First-principles data

compound, case, method, remark, result
H-terminated Ge(111) (one H per surface Ge atom), "etch step Br2(g) → Br (on a further Ge) + Br (on the site's own Ge), with the surface's Ge-Ge and Ge-Ge (the named bond) parted, and Ge-H formed (the first reaction of Br2 near the Ge-Ge back bond of (*Ge)3GeH), supercell cross-section 1.25 nm²", HSE06-D3(BJ)//r²SCAN+rVV10, not checked against measurements, reactant adsorption energy (negative if bound) -0.43 eV; ΔE_rxn from isolated reactants to product -0.50 eV
amorphous Al2O3 with 7.2 OH per nm², "reaction O-H* + Si2Cl6 → O-Si(SiCl3)Cl2* + HCl (first ligand exchange; SiCl3 = trichlorosilyl), 1.11 nm² cell", ωB97M-V//r²SCAN+rVV10, not checked against measurements; one patch of a glass that a learned potential made; other bonds change too, "adsorption energy before reaction (negative if bound) -1.50 eV; energy of the separated products relative to the separated reactants -1.40 eV; ΔE_rxn from the separated reactants to the adsorbed products, prior to desorption -1.81 eV; energy needed to release the adsorbed product into the gas phase 0.41 eV"
amorphous SiO2 with 4.1×10¹⁴ F atoms/cm², "ligand transfer F* + HBr → Br* + HF, which hands Br to a top Si atom (originally bonded to 3 O and 1 F), 1.45 nm^2 surface supercell", RPBE//r²SCAN+rVV10, "not checked against measurements; one patch of a glass that a learned potential made; the surface is metastable, as it has a lower form", "adsorption energy before reaction (negative if bound) 0.24 eV; ΔE (separated reactants → separated products) 0.59 eV; ΔE_rxn (separated reactants → adsorbed products, before desorption) 0.62 eV; energy of the desorbed gaseous product relative to its adsorbed state -0.03 eV"
"hydroxylated (010) surface of β-Ga2O3 with terminal and bridging OH densities of 5.8 and 5.8 nm⁻², respectively", "reaction O-InEt2* + H2O → O-InEt(OH)* + C2H6 (co-reactant's ligand exchange; following O-H* + InEt3 → O-InEt2* + C2H6; the grafted In is bonded to one O and two OH of the surface), periodic surface cell, 1.37 nm²", ωB97M-V//r²SCAN+rVV10, not checked against measurements, "adsorption energy before reaction (negative if bound) -0.73 eV; energy of the separated products relative to the separated reactants -0.93 eV; reaction energy ΔE, separated reactants → separated products, at the most favorable site found -1.72 eV; ΔE_rxn from the separated reactants to the adsorbed products, prior to desorption -1.28 eV; energy needed to release the adsorbed product into the gas phase 0.34 eV"
amorphous Ta2O5 with 4.7 OH per nm², "etch step HCl(g) → Cl (held as an anion, near the surface but with no covalent bond to it) + H (on 1 O) (HCl splitting its H-Cl bond, starting over Ta and O), 1.27 nm² cell", HSE06-D3(BJ)//r²SCAN+rVV10, "not checked against measurements; one patch of a glass that a learned potential made; the surface is metastable, as it has a lower form", "reactant adsorption energy (negative if bound) -0.61 eV; ΔE_rxn from isolated reactants to product -0.83 eV; reaction energy of the same dissociation, from separated reactants to the lowest product found (bonding may differ from the equation) -0.95 eV"
LaF3(0001), "ligand transfer F* + AlCl(CH3)2 → Cl* + AlF(CH3)2, which hands Cl to a top La atom (originally bonded to 9 F; already with 2 Cl in place of as many F), 1.33 nm^2 surface supercell", r²SCAN+rVV10, not checked against measurements, "adsorption energy before reaction (negative if bound) -1.89 eV; ΔE (separated reactants → separated products) -0.33 eV; ΔE_rxn (separated reactants → adsorbed products, before desorption) -2.34 eV; energy of the desorbed gaseous product relative to its adsorbed state 2.00 eV"
β-Si3N4(0001) functionalized with 6.0 NH2 and 6.0 NH per square nanometer, "reaction N-AlMeCl* + N2H4 → N-AlCl(NHNH2)* + CH4 (co-reactant's ligand exchange; following N-H* + AlMe2Cl → N-AlMeCl* + CH4; the grafted Al is bonded to one N and two NH2 of the surface), slab area 1.50 nm² per cell", RPBE//r²SCAN+rVV10, not checked against measurements, "reactant adsorption energy (negative if bound) -0.10 eV; reaction energy with reactants and products at infinite separation -0.60 eV; ΔE_rxn (separated reactants → separated products, best site found) -0.86 eV; energy of the adsorbed products relative to the separated reactants, prior to desorption -0.50 eV; energy change on desorption of the product molecule (adsorbed → gas) -0.10 eV"
LiF(100), "ligand transfer F* + Al(NMe2)3 → NMe2* + AlF(NMe2)2, which hands NMe2 to a top Li atom (originally bonded to 5 F), 1.18 nm^2 surface supercell", r²SCAN+rVV10, not checked against measurements, "adsorption energy before reaction (negative if bound) -1.45 eV; net reaction energy including product desorption, relative to the separated reactants, for the lowest-energy surface form found 1.82 eV"
Ga-adatom-stabilized clean GaN(000-1)-(2×2) surface, "reaction AsH3(g) → AsH2* + H* (dissociative adsorption; AsH2 goes to the Ga adatom and H to the N rest atom) at an adatom and the nearest rest atom (bare Ga and bare N), periodic surface cell, 1.05 nm²", HSE06-D3(BJ)//r²SCAN+rVV10, not checked against measurements, "adsorption energy before reaction (negative if bound) -0.91 eV; energy of reaction, from isolated reactants to product -3.71 eV"
F-terminated m-ZrO2(-111) (18.0 F nm⁻²), "ligand transfer F* + SiBr4 → Br* + SiFBr3, which hands Br to a top Zr atom (originally bonded to 5 F and 3 O), 1.33 nm^2 surface supercell", rev-vdW-DF2//r²SCAN+rVV10, "not checked against measurements; the starting site has a lower form; the surface is metastable, as it has a lower form", "adsorption energy before reaction (negative if bound) -0.39 eV; ΔE_rxn (separated reactants → adsorbed products, before desorption) 0.07 eV; net reaction energy including product desorption, relative to the separated reactants, for the lowest-energy surface form found -0.05 eV"
pristine AlN(11-20), "reaction GeH4(g) → GeH3* + H* (dissociative adsorption; GeH3 goes to the N atom and H to the Al atom) at two bonded surface atoms (bare Al and bare N), slab area 1.07 nm² per cell", r²SCAN+rVV10, not checked against measurements, "reactant adsorption energy (negative if bound) -0.63 eV; reaction energy ΔEr with respect to the isolated reactants -1.21 eV; reaction energy from the separated reactants to the product, at the best site found -1.62 eV"
InF3(01-12), "ligand transfer F* + TiCl4 → Cl* + TiFCl3, which hands Cl to a top In atom (originally bonded to 6 F; already with 1 Cl in place of as many F), 1.17 nm^2 surface supercell", r²SCAN+rVV10, not checked against measurements, adsorption energy before reaction (negative if bound) -1.83 eV; ΔE (separated reactants → separated products) -0.20 eV